{"formula": "CRh₃Tm", "sg": "Pm3̄m", "xc": "r²SCAN", "formation energy [eV/atom]": -0.62}
{"formula": "Cu₂Mg₃Rh", "sg": "P3̄m1", "xc": "r²SCAN", "formation energy [eV/atom]": -0.22}
{"formula": "Cl₈MnPbSn₂", "sg": "P1̄", "xc": "r2SCAN+U+rVV10", "formation energy [eV/atom]": -1.27}
{"formula": "GaMn₂Nb", "sg": "P4/mmm", "xc": "r²SCAN", "formation energy [eV/atom]": -0.16}
{"formula": "CdDy₂Ge₂", "sg": "P4/mbm", "xc": "r²SCAN", "formation energy [eV/atom]": -0.82}
{"formula": "AlCu₂Y", "sg": "P6₃/mmc", "xc": "r²SCAN", "formation energy [eV/atom]": -0.39}
{"formula": "AuMgY", "sg": "P6̄2m", "xc": "r²SCAN", "formation energy [eV/atom]": -0.74}
{"formula": "Na3Ca2WO6", "sg": "C2/m", "xc": "r2SCAN+U", "formation energy [eV/atom]": -2.49}
{"formula": "BaP₂Pd₂Y", "sg": "P3̄m1", "xc": "r²SCAN", "formation energy [eV/atom]": -1.26}
{"formula": "Na₂O₆RhTe", "sg": "R3", "xc": "r²SCAN", "formation energy [eV/atom]": -1.37}
{"formula": "Ba2Ca4Rh", "sg": "I4/mmm", "xc": "r²SCAN", "formation energy [eV/atom]": -0.10}
{"formula": "Sc2Ni5As3", "sg": "Cmc21", "xc": "r²SCAN", "formation energy [eV/atom]": -0.67}
{"formula": "C₂CoZr₄", "sg": "Cmcm", "xc": "r²SCAN", "formation energy [eV/atom]": -0.64}
{"formula": "RbAgSnBr4", "sg": "P21/m", "xc": "r2SCAN+rVV10", "formation energy [eV/atom]": -1.00}
{"formula": "Tl3La2HoS6", "sg": "C2/m", "xc": "r2SCAN+rVV10", "formation energy [eV/atom]": -1.73}
{"formula": "RuSi₂Y", "sg": "Pnma", "xc": "r²SCAN", "formation energy [eV/atom]": -0.87}